Computed values

Formula  Symmetry  System  Theory  Remark  Result
barium iron phosphide Ba15FeP48  P1  -  r2SCANh  -  computed band gap 1.5 eV
K2ZnGeO4  Pca21  -  the study of doping limits (r2SCAN, against HSE06's band edges)  -  p-type doping limit above the valence-band top 1.01 eV; n-type doping limit below the conduction-band bottom 0.33 eV
Hf8Sn7GeO32  Fmmm  -  r2SCANh  -  formation energy -2.8 eV per atom
Cd2ZnTe2Se  Cmc21  -  the study of doping limits (r2SCAN, against HSE06's band edges)  -  n-type doping limit below the conduction-band bottom -0.34 eV; p-type doping limit above the valence-band top -0.34 eV; higher doping limit -0.34 eV
La16FePd31B32C16  I-42m  -  DFT (r2SCAN)  the magnetic order is undecided  largest atomic moment 1.97 μB; magnetisation 0.02 T; size of the spin polarisation at Fermi level 2 %
Ca7LaF16  Fm-3m  (111) surface  DFT (r2SCAN)  -  surface energy 0.4 J/m²
titanium ruthenium silicide TiRuSi  Ima2  (231) surface plane  DFT (r2SCAN)  -  surface energy 2.2 J/m²
ZrTi4C5  I4/m  (001) surface  DFT (r2SCAN)  on (001), next to C and Ti  barrier to splitting gaseous H2 in r2SCAN 0.54 eV; barrier to splitting adsorbed H2 in r2SCAN 0.68 eV; transition-state energy for splitting H2 in r2SCAN 0.54 eV